First-principles data

Within r2SCAN+rVV10, the (010) ordered Mg0.5Cd0.5Te surface [Cm, monoclinic] (outermost layer MgCdTe2, subsurface MgCdTe2) is found to have a surface energy γ of 0.42 J/m^2.
Within HSE06, the (311) half-Heusler LiZnN surface (outermost layer half a layer of Li, subsurface Zn, from the bulk band edges) is found to have an electron affinity χ of 1.90 eV.
the (111) HfSi surface [Cmcm, orthorhombic] (outermost layer Si, subsurface Hf) was studied in r²SCAN, where its work function Φ equals 4.21 eV.
the (100) Cr3Si-type V3Pt surface (outermost layer half a layer of V, subsurface V2Pt) was studied in r²SCAN, where its V surface-atom displacement along the outward normal, referenced to the slab center equals -0.21 Å.